Relaxed structures from a DFT study of these cases:
- a Si vacancy with added H near the interface of nitrided SiO2 on 4H-SiC(11-20)
- a Si vacancy near the interface of nitrided SiO2 on 4H-SiC(11-20)

They can include metastable forms and reference structures, such as a clean host or a free molecule. Learned potentials proposed many of the starting structures, and made any amorphous part.

A periodic cell (C68H5N12O60Si106, charge -1, net moment 2 μB), relaxed in r2SCAN:
251
Lattice="10.6618 0 0 0 10.0772 0 0.2082 1.0451 27.3764" pbc="T T T"
Si 2.633 0.173 0.603
C 2.721 2.134 0.562
Si 0.945 2.885 0.64
Si 8.013 0.405 0.732
Si 9.948 5.39 0.687
Si 6.196 7.82 0.715
C 6.3 9.694 0.701
Si 6.265 2.858 0.786
Si 4.585 5.29 0.781
Si 0.933 7.845 0.776
N 1.003 9.609 0.849
N 7.851 2.156 0.908
N 0.874 4.648 0.852
N 6.21 4.611 0.897
N 4.62 7.043 0.904
N 10.007 7.141 0.898
C 0.038 2.132 2.132
C 8.931 4.672 2.125
C 3.616 9.664 2.127
Si 0.073 0.243 2.174
Si 5.373 0.268 2.203
C 5.345 2.151 2.245
Si 3.58 2.749 2.207
Si 8.908 2.782 2.18
C 3.58 4.647 2.22
Si 1.816 5.277 2.208
Si 7.161 5.289 2.202
C 1.872 7.158 2.22
C 7.202 7.176 2.151
Si 3.643 7.757 2.211
Si 8.977 7.804 2.185
C 8.96 9.705 2.157
Si 2.716 0.224 3.716
Si 8.066 0.253 3.74
C 2.691 2.124 3.726
Si 0.915 2.757 3.728
C 0.932 4.65 3.748
Si 9.819 5.288 3.733
C 9.827 7.19 3.749
Si 6.295 7.804 3.736
C 0.935 9.692 3.739
C 6.283 9.697 3.727
C 8.061 2.157 3.751
Si 6.268 2.773 3.768
C 6.282 4.667 3.759
Si 4.492 5.28 3.767
C 4.514 7.181 3.764
Si 0.954 7.799 3.759
Si 0.057 0.245 5.288
Si 5.391 0.246 5.277
C 0.047 2.139 5.275
C 5.378 2.141 5.287
Si 3.597 2.757 5.281
Si 8.935 2.767 5.297
C 3.601 4.647 5.29
C 8.936 4.657 5.275
Si 1.823 5.279 5.292
Si 7.161 5.29 5.298
C 1.838 7.176 5.287
C 7.172 7.184 5.272
Si 3.617 7.802 5.295
Si 8.947 7.806 5.292
C 3.611 9.692 5.262
C 8.942 9.695 5.278
C 2.713 2.139 6.819
C 8.045 2.144 6.83
Si 0.937 2.763 6.824
Si 6.267 2.768 6.831
C 0.939 4.652 6.824
C 6.273 4.657 6.828
Si 4.495 5.284 6.833
Si 9.826 5.287 6.828
C 4.501 7.18 6.823
C 9.832 7.181 6.822
Si 0.947 7.802 6.828
Si 6.277 7.807 6.816
C 0.944 9.692 6.825
C 6.274 9.694 6.809
Si 2.72 10.322 6.82
Si 8.051 10.325 6.827
C 1.84 7.179 8.349
C 7.163 7.186 8.338
C 5.379 2.142 8.352
C 10.71 2.139 8.358
Si 3.604 2.766 8.37
Si 8.933 2.764 8.379
C 3.606 4.655 8.361
C 8.936 4.654 8.362
Si 1.83 5.284 8.367
Si 7.16 5.294 8.374
Si 3.616 7.805 8.369
Si 8.94 7.802 8.367
C 3.608 9.695 8.355
C 8.941 9.693 8.36
Si 5.387 10.325 8.357
Si 10.716 10.322 8.377
C 2.71 2.141 9.906
C 8.042 2.139 9.915
Si 0.933 2.76 9.907
Si 6.262 2.77 9.898
C 0.938 4.648 9.896
C 6.273 4.653 9.9
Si 4.503 5.288 9.905
Si 9.822 5.283 9.912
C 4.508 7.184 9.897
C 9.846 7.178 9.887
Si 0.954 7.802 9.891
Si 6.28 7.815 9.906
C 0.946 9.691 9.917
C 6.276 9.698 9.876
Si 2.722 10.323 9.912
Si 8.052 10.32 9.912
C 7.269 7.122 11.283
C 10.711 2.13 11.441
C 5.373 2.166 11.413
C 3.62 4.657 11.431
Si 1.841 5.278 11.429
C 1.844 7.184 11.402
Si 3.64 7.814 11.45
Si 8.966 7.81 11.446
C 3.607 9.708 11.445
C 8.947 9.696 11.445
Si 5.405 10.323 11.428
Si 8.925 2.745 11.475
Si 3.597 2.773 11.451
C 8.932 4.635 11.453
Si 7.152 5.29 11.455
Si 10.718 10.311 11.478
C 6.282 9.827 12.93
C 2.673 2.15 13.034
C 8.036 2.13 13.048
Si 0.902 2.725 13.009
Si 6.252 2.761 12.986
C 0.941 4.631 12.975
C 6.276 4.668 13.029
Si 4.492 5.301 12.996
Si 9.851 5.284 12.962
C 4.394 7.137 12.998
C 9.899 7.17 12.962
Si 1.004 7.788 12.971
Si 2.713 10.341 13
Si 8.042 10.271 13.013
C 0.958 9.678 13.073
H 6.686 7.575 13.984
N 10.594 2 14.325
N 5.225 2.165 14.28
N 3.503 4.624 14.316
N 2.008 7.115 14.259
Si 5.355 10.458 14.348
Si 1.903 5.371 14.408
N 9.019 9.571 14.357
Si 9.01 2.758 14.536
Si 3.65 2.878 14.468
Si 7.26 5.343 14.496
N 7.418 7.069 14.481
Si 3.602 7.848 14.479
Si 8.98 7.808 14.467
C 3.648 9.707 14.486
C 9.026 4.656 14.559
Si 10.602 10.326 14.553
H 3.134 10.075 15.383
O 6.333 10.116 15.59
O 0.96 5.114 15.738
O 9.768 7.109 15.749
H 8.439 2.261 15.809
O 6.468 4.812 15.818
Si 10.025 5.489 15.911
O 4.188 7.335 15.914
O 3.126 2.521 15.996
O 0.45 9.898 16.081
O 4.155 4.671 17.147
Si 5.746 5.013 17.225
Si 6.41 10.008 17.159
Si 3.332 3.309 17.407
O 9.567 5.045 17.41
Si 4.668 7.58 17.427
O 7.803 9.342 17.581
O 5.866 6.536 17.742
O 5.178 9.095 17.665
Si 0.545 9.958 17.706
O 6.43 1.395 17.802
O 0.406 1.426 18.14
O 1.906 3.573 18.101
O 6.394 3.988 18.292
O 1.969 9.412 18.257
O 4.214 2.475 18.5
O 3.466 7.321 18.485
O 10.099 9.137 18.584
Si 5.819 2.545 18.723
Si 0.953 2.649 19.019
Si 9.889 5.008 18.985
Si 8.541 9.276 19.004
O 0.451 6.028 19.322
Si 2.763 8.497 19.334
O 10.33 3.524 19.459
O 7.901 8.014 19.79
O 8.634 5.48 19.91
O 8.271 10.574 19.954
O 3.938 9.327 20.071
O 6.283 2.304 20.241
O 1.822 2.142 20.286
O 1.802 7.899 20.501
Si 0.674 6.781 20.739
Si 8.445 6.857 20.762
Si 7.206 1.189 20.965
O 9.912 7.394 21.233
Si 4.564 9.774 21.483
O 6.152 10.129 21.476
Si 2.357 1.825 21.757
O 3.753 1.034 21.871
O 1.049 5.709 21.906
O 7.475 6.623 22.029
O 8.058 1.955 22.12
O 1.179 0.966 22.48
O 4.302 8.573 22.537
O 2.647 3.162 22.632
O 9.69 4.111 22.643
O 7.01 4.216 22.935
Si 8.332 3.272 23.031
Si 0.187 5.153 23.163
Si 6.849 5.794 23.286
O 5.311 6.302 23.553
Si 4.943 7.877 23.842
O 10.182 6.363 23.974
O 6.395 8.53 24.057
Si 1.027 10.838 24.075
Si 2.318 3.388 24.199
O 1.204 4.541 24.251
O 10.139 10.715 24.444
O 1.916 9.582 24.526
O 8.591 2.786 24.564
O 7.694 5.982 24.666
O 1.651 2.055 24.826
O 8.888 8.259 25.046
O 7.563 10.524 25.009
O 3.605 3.746 25.09
Si 9.1 6.659 25.116
O 4.011 8.217 25.136
Si 8.897 1.334 25.195
Si 7.433 8.935 25.198
Si 2.855 9.169 25.776
Si 4.043 3.996 26.624
O 9.537 6.125 26.58
O 6.907 8.403 26.623
O 3.395 10.491 26.614
O 9.167 1.32 26.78
O 5.597 3.479 26.829
H 0.412 3.621 26.78
O 4.112 5.625 26.844
O 1.888 8.368 26.796
H 5.97 11.086 27.187

A periodic cell (C68H5N12O60Si106, charge -1, net moment 2 μB), relaxed in r2SCAN:
251
Lattice="10.6618 0 0 0 10.0772 0 0.2082 1.0451 27.3764" pbc="T T T"
Si 2.627 0.176 0.6
C 2.715 2.138 0.559
Si 0.939 2.888 0.637
Si 8.007 0.409 0.729
Si 9.941 5.393 0.683
Si 6.189 7.824 0.712
C 6.294 9.697 0.698
Si 6.259 2.861 0.784
N 0.867 4.652 0.849
Si 4.579 5.294 0.779
Si 0.927 7.848 0.773
N 0.996 9.612 0.846
N 7.845 2.16 0.905
N 6.204 4.614 0.894
N 4.614 7.047 0.901
N 10 7.144 0.894
C 0.032 2.135 2.129
C 8.925 4.676 2.121
C 7.196 7.179 2.148
C 3.61 9.667 2.125
Si 0.067 0.246 2.171
Si 5.367 0.272 2.2
C 5.338 2.155 2.241
Si 3.573 2.753 2.204
Si 8.902 2.785 2.178
C 3.573 4.65 2.216
Si 1.81 5.281 2.205
Si 7.155 5.292 2.199
C 1.865 7.162 2.217
Si 3.637 7.761 2.208
Si 8.971 7.807 2.182
C 8.953 9.709 2.154
Si 2.709 0.227 3.713
Si 8.06 0.257 3.738
C 2.684 2.127 3.723
C 8.054 2.16 3.748
Si 0.908 2.761 3.725
C 0.925 4.653 3.745
Si 9.812 5.292 3.73
C 9.82 7.193 3.746
Si 6.289 7.808 3.734
C 0.928 9.696 3.737
C 6.276 9.7 3.724
Si 6.261 2.776 3.765
C 6.276 4.67 3.756
Si 4.485 5.283 3.764
C 4.507 7.184 3.761
Si 0.947 7.802 3.757
Si 0.05 0.248 5.286
Si 5.384 0.249 5.274
C 0.04 2.142 5.272
C 5.372 2.145 5.284
Si 3.59 2.76 5.278
Si 8.928 2.771 5.294
C 3.594 4.65 5.286
C 8.929 4.66 5.272
Si 1.816 5.282 5.288
Si 7.154 5.293 5.295
C 1.831 7.18 5.284
C 7.165 7.187 5.268
Si 3.61 7.806 5.292
Si 8.939 7.808 5.29
C 3.604 9.695 5.26
C 8.935 9.698 5.276
C 2.706 2.143 6.815
C 8.038 2.147 6.826
Si 0.93 2.766 6.82
Si 6.26 2.772 6.827
C 0.932 4.655 6.82
C 6.266 4.661 6.825
Si 4.488 5.287 6.83
Si 9.819 5.29 6.825
C 4.493 7.183 6.82
C 9.825 7.184 6.82
Si 0.939 7.805 6.825
Si 6.269 7.81 6.813
C 0.936 9.695 6.824
C 6.266 9.698 6.805
Si 2.713 10.326 6.818
Si 8.043 10.328 6.825
C 5.372 2.145 8.347
C 1.832 7.182 8.347
C 7.155 7.189 8.335
C 10.703 2.142 8.354
Si 3.598 2.769 8.366
Si 8.925 2.768 8.376
C 3.599 4.658 8.357
C 8.929 4.657 8.359
Si 1.823 5.287 8.363
Si 7.153 5.297 8.373
Si 3.608 7.807 8.365
Si 8.931 7.803 8.366
C 3.6 9.697 8.352
C 8.933 9.694 8.36
Si 5.38 10.33 8.353
Si 10.708 10.326 8.375
C 2.702 2.143 9.9
C 8.037 2.14 9.912
Si 0.928 2.763 9.901
Si 6.253 2.776 9.895
C 0.931 4.651 9.892
C 6.269 4.657 9.896
Si 4.498 5.289 9.903
Si 9.814 5.285 9.91
C 4.499 7.187 9.893
C 9.836 7.181 9.885
Si 0.943 7.802 9.889
Si 6.27 7.819 9.904
C 0.936 9.693 9.916
C 6.266 9.702 9.873
Si 2.712 10.327 9.908
Si 8.041 10.322 9.908
C 7.263 7.119 11.273
C 10.708 2.132 11.437
C 5.364 2.172 11.403
Si 3.594 2.777 11.445
C 8.927 4.637 11.45
C 3.613 4.658 11.425
Si 1.838 5.281 11.424
C 1.832 7.186 11.399
Si 3.627 7.815 11.442
Si 8.954 7.799 11.449
C 3.591 9.709 11.441
Si 5.391 10.332 11.425
Si 8.921 2.753 11.468
Si 7.143 5.289 11.465
C 8.947 9.689 11.451
Si 10.714 10.316 11.475
C 6.261 9.827 12.909
Si 7.98 10.294 12.938
C 2.672 2.146 13.031
C 8.037 2.131 13.04
Si 0.909 2.733 12.996
Si 6.244 2.769 12.983
C 0.942 4.633 12.967
C 6.276 4.665 13.029
Si 4.499 5.293 12.993
Si 9.843 5.271 12.967
C 4.367 7.125 12.986
C 9.888 7.17 12.959
Si 0.996 7.772 12.977
Si 2.716 10.339 13.002
C 0.943 9.667 13.08
N 10.607 1.997 14.318
N 5.221 2.16 14.275
N 3.506 4.617 14.31
N 2.008 7.107 14.254
Si 5.367 10.453 14.331
Si 1.91 5.362 14.405
N 8.986 9.572 14.416
Si 9.018 2.764 14.523
Si 3.653 2.876 14.468
Si 7.252 5.401 14.514
N 7.389 7.053 14.542
Si 8.911 7.654 14.476
Si 3.608 7.836 14.478
C 3.658 9.699 14.489
C 9.038 4.632 14.56
Si 10.668 10.35 14.558
H 8.427 9.851 15.231
H 3.151 10.068 15.39
O 6.38 10.158 15.58
O 0.984 5.075 15.737
O 9.861 7.096 15.735
H 8.461 2.21 15.785
O 6.465 4.746 15.805
Si 10.049 5.466 15.906
O 4.149 7.311 15.92
O 3.122 2.516 15.996
O 0.432 9.914 16.095
O 4.154 4.668 17.145
Si 5.754 4.993 17.203
Si 6.395 10.012 17.155
Si 3.324 3.313 17.404
O 9.581 5.027 17.405
Si 4.672 7.553 17.413
O 5.179 9.076 17.629
O 7.817 9.375 17.555
O 5.875 6.519 17.721
Si 0.554 9.961 17.724
O 6.397 1.382 17.825
O 1.898 3.579 18.098
O 0.412 1.426 18.155
O 1.978 9.402 18.25
O 6.385 3.98 18.299
O 4.194 2.479 18.51
O 3.485 7.313 18.496
O 10.098 9.14 18.584
Si 5.798 2.548 18.736
Si 0.956 2.658 19.027
Si 9.893 5.009 18.98
Si 8.538 9.286 18.994
O 0.452 6.034 19.317
Si 2.776 8.492 19.332
O 10.332 3.529 19.472
O 7.893 8.02 19.766
O 8.634 5.487 19.898
O 8.262 10.581 19.945
O 3.947 9.334 20.063
O 1.829 2.149 20.288
O 6.268 2.305 20.253
O 1.805 7.905 20.496
Si 0.671 6.79 20.731
Si 8.44 6.865 20.745
Si 7.201 1.194 20.965
O 9.906 7.408 21.215
Si 4.566 9.776 21.481
O 6.155 10.127 21.478
Si 2.361 1.828 21.759
O 3.755 1.034 21.871
O 1.043 5.721 21.901
O 7.471 6.633 22.014
O 8.061 1.96 22.114
O 1.179 0.971 22.479
O 4.298 8.574 22.531
O 2.65 3.166 22.633
O 9.69 4.118 22.641
O 7.011 4.224 22.922
Si 8.332 3.278 23.025
Si 0.185 5.162 23.159
Si 6.848 5.802 23.273
O 5.31 6.306 23.544
Si 4.938 7.88 23.837
O 10.181 6.373 23.969
O 6.389 8.534 24.054
Si 1.022 10.845 24.074
Si 2.314 3.395 24.198
O 1.204 4.55 24.245
O 10.133 10.723 24.438
O 1.909 9.588 24.526
O 8.584 2.792 24.559
O 7.694 5.989 24.652
O 1.644 2.063 24.825
O 8.883 8.266 25.043
O 7.557 10.529 25.004
O 3.601 3.75 25.089
Si 9.097 6.666 25.111
O 4.004 8.22 25.131
Si 8.89 1.34 25.19
Si 7.427 8.941 25.195
Si 2.85 9.173 25.773
Si 4.038 4 26.622
O 9.531 6.131 26.575
O 6.9 8.408 26.619
O 3.39 10.494 26.612
O 9.16 1.325 26.776
O 5.591 3.482 26.827
H 0.406 3.624 26.776
O 4.106 5.629 26.841
O 1.882 8.371 26.793
H 5.963 11.09 27.184

A periodic cell (C68H5N12O60Si106, charge -1, net moment 2 μB), relaxed in r2SCAN:
251
Lattice="10.6618 0 0 0 10.0772 0 0.2082 1.0451 27.3764" pbc="T T T"
Si 2.631 0.174 0.6
C 2.72 2.137 0.56
Si 0.944 2.889 0.639
Si 8.01 0.409 0.733
Si 9.947 5.393 0.689
Si 6.195 7.824 0.711
C 6.298 9.698 0.699
Si 6.265 2.862 0.788
Si 4.584 5.295 0.78
Si 0.93 7.848 0.773
N 1 9.612 0.845
N 7.85 2.16 0.906
N 6.208 4.615 0.895
N 0.873 4.652 0.851
N 4.618 7.048 0.897
N 10.003 7.145 0.895
C 0.036 2.137 2.13
C 8.928 4.677 2.123
C 7.199 7.182 2.148
C 3.613 9.668 2.125
Si 0.07 0.248 2.173
Si 5.37 0.273 2.202
C 5.342 2.156 2.244
Si 3.577 2.754 2.207
Si 8.906 2.787 2.181
C 3.577 4.652 2.217
Si 1.813 5.282 2.208
Si 7.158 5.294 2.202
C 1.869 7.163 2.217
Si 3.641 7.762 2.208
Si 8.974 7.809 2.184
C 8.957 9.71 2.157
Si 2.712 0.231 3.715
Si 8.062 0.26 3.741
C 2.687 2.13 3.725
C 8.057 2.163 3.75
Si 0.911 2.764 3.727
C 0.928 4.657 3.746
Si 9.814 5.295 3.734
C 9.823 7.196 3.748
Si 6.291 7.811 3.735
C 0.931 9.699 3.737
C 6.279 9.703 3.726
Si 6.264 2.779 3.769
C 6.278 4.673 3.757
Si 4.488 5.286 3.766
C 4.51 7.187 3.76
Si 0.95 7.806 3.758
Si 0.052 0.253 5.288
Si 5.386 0.254 5.277
C 0.042 2.147 5.274
C 5.373 2.149 5.287
Si 3.592 2.765 5.281
Si 8.93 2.775 5.297
C 3.596 4.655 5.287
C 8.931 4.665 5.274
Si 1.818 5.287 5.291
Si 7.155 5.297 5.297
C 1.832 7.184 5.284
C 7.167 7.191 5.269
Si 3.611 7.81 5.291
Si 8.94 7.813 5.292
C 3.605 9.7 5.261
C 8.937 9.703 5.278
C 2.708 2.149 6.819
C 8.04 2.153 6.83
Si 0.931 2.773 6.824
Si 6.262 2.778 6.832
C 0.932 4.661 6.821
C 6.267 4.666 6.826
Si 4.489 5.293 6.831
Si 9.819 5.296 6.828
C 4.493 7.189 6.816
C 9.824 7.19 6.821
Si 0.939 7.811 6.826
Si 6.27 7.815 6.814
C 0.937 9.701 6.824
C 6.267 9.704 6.809
Si 2.713 10.332 6.82
Si 8.045 10.334 6.829
C 1.83 7.19 8.346
C 7.154 7.197 8.334
C 5.373 2.152 8.353
C 10.705 2.15 8.358
Si 3.598 2.777 8.371
Si 8.927 2.775 8.381
C 3.599 4.664 8.358
C 8.929 4.664 8.361
Si 1.822 5.295 8.364
Si 7.154 5.305 8.374
Si 3.605 7.815 8.361
Si 8.93 7.812 8.369
C 3.601 9.706 8.355
C 8.933 9.703 8.363
Si 5.381 10.336 8.357
Si 10.708 10.333 8.378
C 8.038 2.15 9.918
C 2.704 2.155 9.91
Si 0.927 2.774 9.909
Si 6.259 2.786 9.898
C 0.932 4.661 9.893
C 6.267 4.665 9.898
Si 4.498 5.301 9.9
Si 9.813 5.296 9.913
C 4.496 7.195 9.88
C 9.832 7.191 9.887
Si 0.939 7.812 9.89
Si 6.268 7.822 9.905
C 0.938 9.703 9.917
C 6.268 9.708 9.879
Si 2.712 10.337 9.913
Si 8.047 10.331 9.919
C 7.26 7.132 11.275
C 10.708 2.143 11.444
C 5.372 2.186 11.418
C 3.615 4.673 11.431
Si 1.836 5.299 11.421
C 1.83 7.201 11.396
Si 3.635 7.82 11.436
C 3.599 9.726 11.449
Si 5.387 10.348 11.413
Si 3.596 2.793 11.454
Si 8.918 2.759 11.48
C 8.927 4.645 11.451
Si 7.147 5.307 11.461
Si 8.954 7.817 11.461
C 8.942 9.706 11.454
Si 10.715 10.324 11.481
C 4.454 7.175 12.93
C 6.276 9.919 12.937
Si 0.894 2.737 13.015
Si 6.257 2.804 12.991
C 0.939 4.644 12.962
C 6.281 4.693 13.031
Si 9.839 5.302 12.965
Si 4.519 5.359 12.96
C 9.88 7.186 12.968
Si 0.975 7.804 12.964
Si 8.069 10.282 13.038
Si 2.717 10.357 13.012
C 8.031 2.143 13.058
C 2.676 2.176 13.054
C 0.963 9.694 13.078
N 10.595 2.009 14.33
N 5.212 2.21 14.281
N 1.996 7.143 14.255
Si 3.598 7.852 14.326
N 3.52 4.706 14.354
Si 1.871 5.398 14.383
N 9.023 9.586 14.373
Si 5.36 10.518 14.377
Si 9.015 2.786 14.545
Si 3.65 2.93 14.475
Si 7.28 5.456 14.498
Si 8.906 7.79 14.503
C 3.675 9.693 14.525
C 9.041 4.665 14.554
N 7.402 7.104 14.575
Si 10.596 10.332 14.555
H 3.119 10.032 15.407
O 6.385 10.277 15.604
O 0.975 5.123 15.735
H 4.037 6.058 15.661
O 9.866 7.154 15.742
H 8.449 2.282 15.82
O 6.478 4.77 15.789
O 4.162 7.044 15.843
Si 10.032 5.53 15.891
O 3.136 2.554 16.009
O 0.477 9.912 16.08
Si 6.391 9.934 17.134
O 4.211 4.66 17.161
Si 5.839 4.907 17.222
Si 3.325 3.325 17.425
O 9.557 5.077 17.392
Si 4.691 7.429 17.426
O 5.124 8.956 17.409
O 7.766 9.271 17.594
Si 0.561 9.958 17.698
O 5.903 6.437 17.772
O 6.276 1.197 17.987
O 0.462 1.428 18.137
O 1.902 3.618 18.107
O 6.453 3.842 18.254
O 1.978 9.375 18.256
O 3.442 7.244 18.42
O 4.176 2.508 18.553
O 10.092 9.167 18.576
Si 5.778 2.474 18.786
Si 0.947 2.675 19.012
Si 9.879 5.022 18.959
Si 8.536 9.284 19.006
O 0.456 6.022 19.313
Si 2.783 8.442 19.302
O 10.302 3.528 19.423
O 7.913 8.037 19.829
O 8.633 5.5 19.898
O 8.264 10.598 19.936
O 4.031 9.205 20.001
O 1.795 2.192 20.298
O 6.259 2.318 20.309
O 1.844 7.857 20.488
Si 0.69 6.759 20.734
Si 8.464 6.862 20.774
Si 7.205 1.182 20.977
O 9.939 7.389 21.233
Si 4.58 9.717 21.434
O 6.161 10.1 21.461
O 3.727 0.967 21.747
Si 2.359 1.808 21.74
O 1.057 5.683 21.896
O 7.497 6.616 22.04
O 8.065 1.932 22.135
O 1.183 0.961 22.478
O 4.306 8.549 22.519
O 2.715 3.11 22.642
O 9.695 4.093 22.633
O 7.018 4.206 22.93
Si 8.338 3.259 23.034
Si 0.194 5.131 23.155
Si 6.858 5.783 23.289
O 5.32 6.292 23.548
Si 4.945 7.868 23.836
O 10.191 6.337 23.974
O 6.394 8.527 24.052
Si 1.034 10.83 24.075
Si 2.344 3.365 24.196
O 1.225 4.512 24.223
O 10.146 10.712 24.445
O 1.922 9.572 24.518
O 8.599 2.784 24.567
O 7.701 5.965 24.668
O 1.665 2.041 24.828
O 8.889 8.246 25.027
O 7.572 10.517 24.998
O 3.619 3.741 25.092
Si 9.107 6.647 25.113
O 4.011 8.213 25.126
Si 8.903 1.328 25.197
Si 7.437 8.929 25.192
Si 2.857 9.165 25.775
Si 4.046 3.998 26.628
O 9.542 6.125 26.579
O 6.913 8.406 26.619
O 3.394 10.489 26.611
O 9.165 1.317 26.781
O 5.599 3.481 26.83
H 0.414 3.626 26.776
O 4.112 5.628 26.841
O 1.884 8.368 26.793
H 5.967 11.092 27.185
